DFT results

- a single Mo adatom on Al(111) with W in a quarter of its top layer: transition-state theory on r2SCAN+rVV10 (remark: not checked against measurements; a lower route may have been missed; the adatom is partly embedded, or the surface buckles under it; the added element's arrangement is assumed; the prefactor is assumed, and may be tenfold off) atomic exchange rate per path, adatom with surface atom, at 25 °C 0.026 s⁻¹, atomic exchange rate per path, adatom with surface atom, at 100 °C 22 s⁻¹, atomic exchange rate per path, adatom with surface atom, at 250 °C 49000 s⁻¹, atomic exchange rate per path, adatom with surface atom, at 400 °C 3.5e+06 s⁻¹
- abstraction SiCl(CH₃)₃(g) + Br(g) → SiCl(CH₂)(CH₃)₂(g) + HBr(g): ωB97X-D3(BJ) Br-H bond length in the second product (bond formed by the reaction) 1.42 Å, Br–H Mayer bond order in the second product (new bond) 0.99, q_Hirshfeld(Br) in product 2 -0.10 e
- adsorbate-free Si(001)-(2x1), band of the symmetric stretch of H bonded to Ge and Si (one mode per cell) at the reacting site after the step Ge2H6(g) → Ge2H5* + H* (at the two atoms of one dimer (bare Ge and bare Ge)), 2.4 nm² cell: DFT-PBEsol (remark: not checked against measurements; the product may have lower forms; rough, from few k-points) total in-plane IR intensity per cell (both components added) 53 km/mol
- zinc-blende BP (space group F-43m), La on B's site, charge +1, 1 unpaired electron, La relaxed off the site: DFT (r2SCAN) (remark: rough, as its electronic state depends on the k-points) La off-site displacement Δr 0.71 Å
- a Si dangling bond (backed by two Si and one O) with B in place of the Si near the interface of Al2O3 on Si(001), 0.6 Å into the Si from interface 1, the upper (001) face of Si against Al2O3: HISS (remark: one site in one model; shallow levels aren't counted) most stable charge state over the full Si bandgap 0.00 e
- Sn(OH)₃-OSi(OH)₃ (cluster model of tin silicate) undergoing acid hydrolysis of its Sn-O bond by H₃O⁺ in water, 3 further explicit waters, etchant at 1 mol/L, hydrolysis: ωB97M-V/C-PCM//B3LYP-D4 (remark: this method missed its lab check; includes the metal's uptake of water; the metal may hold too few waters; forms with a further bridge, which can be much lower, were left out) free energy of the product complex with respect to the isolated reactants at 25 °C -25.4 kJ/mol
- amorphous oxide of In and Ga in the atomic ratio 1:1, O atom (bonded to 4 In; 2.59 Å from the defect) at interstitial H (charge -1; as H on metal; nearest metals Ga at 1.7 Å, In at 1.9 Å, Ga at 2.9 Å, Ga at 3.0 Å and In at 3.5 Å): HSE06 on r2SCAN geometries (remark: such values missed their lab check; a learned potential made the glass; usually not the lowest form at this charge) nuclear quadrupole coupling constant C_Q of ¹⁷O 3.39 MHz
- amorphous SiO₂ with 4.1 OH/nm², band of the bend of OH bonded to Si (mixed with the motion of the slab's own bonds; the higher in wavenumber of 2 such; one mode per cell) at the reacting site before the step O-H* + SiHCl3 → O-SiHCl2* + HCl, 1.5 nm² cell: r2SCAN+rVV10 (remark: one small patch, and a learned potential made the glass; less sure, as it couples to atoms that were held) relative contribution of the named vibration to the band 66 %
- Al₃Ru₂ (space group #139), Ar at a vacancy trap on the Al sublattice, the lowest of the inequivalent Al sites, Ar next to 5 Ru and 9 Al: DFT (r2SCAN) nearest Ar–Ru separation 2.63 Å, nearest Ar–Al separation 2.72 Å, Ar–vacancy distance (vacancy on the nearest ideal Al site) 0.17 Å
- amorphous In-Ga-Zn-O (In:Ga:Zn = 3:1:1), Ga atom (bonded to 4 O; 3.42 Å from the defect) at an O vacancy (charge +2; the missing O was bonded to 3 In; nearest metals In at 2.4 Å, In at 2.5 Å, In at 3.0 Å, Zn at 3.1 Å and In at 3.2 Å): HSE06 on r2SCAN geometries (remark: such values missed their lab check; a learned potential made the glass) ⁷¹Ga C_Q 19.8 MHz
- reaction Ru(acac)2(CO)2* + O* → Ru(CH3C(O)CHC(CH2)O)(acac)(CO)2* + OH* on Ru(0001) precovered with 5.0 O per nm², 1.59 nm² cell, acac: acetylacetonate: rev-vdW-DF2 (remark: this method missed its lab check on clean surfaces' barriers) reaction barrier referenced to the separately adsorbed reactants 1.00 eV
- CH₃CHOH adsorbed on Mo(110) already carrying 8.9 Cl adatoms per square nanometre, 1.12 nm² cell: rev-vdW-DF2 (remark: the layer rearranges into a higher form than its reference, and a lower one may exist; an adsorbed state may be short-lived) q_Bader(ads) -0.37 e, work function shift upon adsorption -0.19 eV, maximum harmonic vibrational wavenumber of the adsorbate 3289 cm⁻¹
- amorphous In-Ga-Zn-O (In:Ga:Zn = 1:3:2), O atom (neighbours Ga at 1.80 Å (which has 4 O), Zn at 1.87 Å (4 O), Zn at 1.99 Å (3 O)), defect-free, quenched sample 8, 1 eV broadening, energy scale calibrated to ZnO's measured peak: r2SCAN with half a core hole (remark: not checked against measurements; a learned potential made the glass) O K-edge XAS peak cross-section (1st of 3 peaks) 1.14 Mb, maximum cross-section σ_max of O K-edge absorption peak 2 of 3 1.24 Mb, O K-edge XANES intensity at the top of peak 3 of 3 (as a cross section) 0.56 Mb
- wurtzite zinc monoxide (space group #186), nearest-neighbor V_Zn–Ag_Zn pair, charge 0, spin 1/2, about Cs symmetry, nucleus: Zn with 4 O at 1.94 to 2.01 Å, 2.01 Å from the atom with the most spin, mean of 2 alike: PBEsol on HSE06 geometries (remark: not a gapped ground state in this method) ⁶⁷Zn electric quadrupole coupling e²qQ/h 13.9 MHz, net unpaired spin inside the atomic Voronoi polyhedron 0.010 electrons
- hydroxylated (1̄11) surface of monoclinic HfO₂ with 2.3 terminal and 2.3 bridging OH groups per nm², surface Hf atom (bonded to 6 O and H, and to C of the adsorbate; 1.8 Å below the adsorbate-free surface's top heavy atom) beside intact adsorbed BMe3, coverage 0.76 per nm²: r2SCAN on r2SCAN+rVV10 geometries ground-state QTAIM charge of Hf 2.64 e, atoms-in-molecules (AIM) charge on Hf with the core vacancy present and its charge counted 2.77 e
- α-AlF3(01-12) at its sixfold site, reaction Al* + 3 F* + Ga(NMe2)3(g) → Al vacancy + AlF2(NMe2)(g) + GaF(NMe2)2(g) at a top Al atom (originally bonded to 6 F), 1.92 nm² cell: ωB97M-V//r2SCAN+rVV10 (remark: r2SCAN+rVV10 missed its lab check on which materials etch) overall energy of reaction per atom etched 5.69 eV
- the reaction RuH2(PF3)4* + H* → RuH(PF3)4* + H2* on Al-terminated RuAl(100) precovered with 13.6 H per nm², 1.61 nm² cell: harmonic transition-state theory on RPBE//rev-vdW-DF2 (remark: an adsorbed state may be short-lived; it may split as it lands; may be too fast, as any rise to the separated fragments isn't counted) log₁₀(k_1/s⁻¹), forward step, per site with θ = 1 for each adsorbed reactant, T = 200 °C 9.2, log₁₀(k_1/s⁻¹), forward step, per site with θ = 1 for each adsorbed reactant, T = 300 °C 9.8, log₁₀(k_1/s⁻¹), forward step, per site with θ = 1 for each adsorbed reactant, T = 400 °C 10.3
- the reaction CH3OH* → CH2OH* + H* on Rh(111) precovered with 1.9 (Cp) per nm², 1.57 nm² cell: RPBE//rev-vdW-DF2 (remark: not checked against measurements) Δ_rE for separately adsorbed species 0.28 eV
- aqueous-phase [Au(C₂H₇NO)₂(H₂O)]3+, square planar, singlet, ligand bound by 1 alcohol OH and 2 amine N, protonated at alcohol O and coordinated alcohol O; ligand, in any protonation state: ethanolamine: B3LYP-D4/C-PCM with no outer waters distance from the Au center to the coordinated amine nitrogen 2.040 Å, bond length from Au to the ligand's alcohol OH 2.059 Å, Au–OH2 bond length 2.039 Å
- monoclinic zirconium(IV) oxide (space group #14), Nb_Zr center, charge -1, spin 1, about C1 symmetry, nucleus: O with 3 Zr at 2.15 to 2.22 Å and 1 Nb at 2.28 Å, 2.28 Å from the atom with the most spin: hybrid DFT (HSE06) isotropic part of the ¹⁷O hyperfine tensor 0.67 MHz, ¹⁷O anisotropic hfi parameter (A∥ − a)/2 1.46 MHz, ¹⁷O C_Q 0.42 MHz, quadrupolar asymmetry parameter η_Q 0.71, net unpaired spin inside the atomic Voronoi polyhedron 0.045 electrons, site-projected net spin of p character (PAW sphere) 0.007 electrons
- gaseous WCl5(NEt2), name: pentachloro(diethylamido)tungsten: ωB97M-V//ωB97X-D3(BJ) (remark: not checked against measurements) vertical ionization potential 9.51 eV
- gold dialuminide (AuAl₂) (space group #225), silver diffusing by the vacancy mechanism, on Al's site, paired with a vacancy of Al: RPBE on r2SCAN geometries (remark: not checked against measurements) vacancy–solute binding energy, positive for attraction 0.08 eV
- bare Co(0001), I atom (bonded to Si, and to 2 Co of the surface; one of 2 alike) of intact adsorbed SiH2I2, coverage 1.19 per nm²: r2SCAN ΔSCF on r2SCAN+rVV10 geometries (remark: not checked against measurements; at best metastable, as a reacted form is lower) I 3d5/2 binding energy shift relative to I bonded to Si in gas-phase SiH₂I₂ (work function of the adsorbate-free surface added) -0.89 eV, I 3d5/2 BE shift, initial-state part (adsorbate-free surface WF added, reference: I bonded to Si in gas-phase SiH₂I₂) 2.10 eV, electronic relaxation part of the work-function-corrected iodine 3d5/2 XPS shift vs. I attached to Si in SiH₂I₂ vapour (Φ of the adsorbate-free surface added) -2.99 eV
- aqueous cleavage of the Si-O bond of Si(OH)3-OH by water (helped by NH4⁺), 3 further explicit waters, etchant at 1 mol/L, associative path: ωB97M-V/SMD//B3LYP-D4 (remark: this method missed its lab check; in ωB97M-V/SMD it lies below a neighboring minimum, so is no barrier from that side) ΔG at 25 °C from the separated reactants to the first transition state (Si–O bond formation with hydrogen transfer) 88.0 kJ/mol, ΔG_TS2 (Si-O breaking + H transfer, T = 25 °C, relative to the free reactants) 85.7 kJ/mol
- HNMe2 adsorbed on bare tetragonal SrTiO3(001), TiO2-ended, coverage 0.83 per nm², intact: r2SCAN+rVV10 (remark: the real surface's reconstruction is left out) adsorption energy E_ads (negative = exothermic) -1.55 eV
- Sb_i in amorphous TiN, relaxed from the largest voids, mean over sites: DFT (r2SCAN) (remark: this method missed its lab check; a learned potential made the glass; other atoms move most in some hops; some hops don't start from their lowest state; the glass settled further at some sites; an estimate, as the glass settled further at some sites; single hops understate the barrier to diffusion) dissolution energy at the saddle point of the lowest-barrier hop, relative to bulk Sb 4.39 eV
- a-LaAlO₃, one H2 molecule: transition-state theory on r2SCAN+rVV10 (remark: not checked against measurements; a learned potential made the glass; for the intact gas, which may also react with the glass; uncertain by an order of magnitude or more; a real film may be far more permeable; in some cells the gas reacts beyond the saddle, or a lower path may be missing) log10 permeability in mol/(m s Pa) at 25 °C (dilute-gas limit, median of 5 cells) -38.3, log10 permeability in mol/(m s Pa) at 200 °C (dilute-gas limit, median of 5 cells) -29.2, log10 permeability in mol/(m s Pa) at 400 °C (dilute-gas limit, median of 5 cells) -24.7
- zinc-blende indium monophosphide, nearest-neighbor P_In–P_In pair, charge -2, C1 symmetry, local vibrational mode: the 7th highest of 10 found about its light atoms, mostly of atoms other than the defect's P and P, in a phonon gap: DFT (r2SCAN) (remark: its lab check passed, but had no case like this; further local modes may be missing) wave number within the harmonic approximation 267 cm⁻¹
- gas-phase ion-pair formation e⁻ + SnF(hmds) → Sn(hmds)⁺ + F⁻ + e⁻, hmds: bis(trimethylsilyl)amido: r2SCAN-D4//ωB97X-D3(BJ) (remark: not checked against measurements) E_th (thermochemical, 0 K) 7.74 eV
- amorphous indium gallium zinc oxide (In:Ga:Zn = 2:1:2 in atomic ratio) with interstitial hydrogen, mean over sites: HISS + transition-state theory with r2SCAN prefactors (remark: a learned potential made the glass; not checked against measurements; in r2SCAN it would probably ionise first at some sites) log10 hopping rate [s⁻¹], easiest (lowest-E_a) H hop among metals, charge -1, 100 °C 1.3, log10 hopping rate [s⁻¹], easiest (lowest-E_a) H hop among metals, charge -1, 250 °C 4.7
- VN (space group P-6m2), Cd on V's site, rich limits set by the pure elements or spontaneous vacancies, ignoring other compounds: DFT (r2SCAN) (remark: not checked against measurements; a structure wasn't relaxed in its final electronic state) heat of solution of bulk cadmium at the V-rich limit 7.10 eV, heat of solution of bulk cadmium at the N-rich limit 4.39 eV
- InAlP2 (P-4m2) with Si on 12.5% of the In sites (1.4×10²¹ cm⁻³), ordered alloy, periodic array of neutral dopants, at the undoped r2SCAN lattice, no spin-orbit coupling: HSE06 on r2SCAN geometries (remark: not checked against measurements) dopant-induced VB edge shift (host-core reference) -0.086 eV, remaining spectral weight at the top of the valence band 91 %, percentage contribution of silicon to the valence band maximum (VBM) 0.4 %, change in CBM energy due to doping, with the host atom cores as reference -0.199 eV, retained spectral weight at the conduction band minimum (CBM) 92 %, Si character of the CBM 7.8 %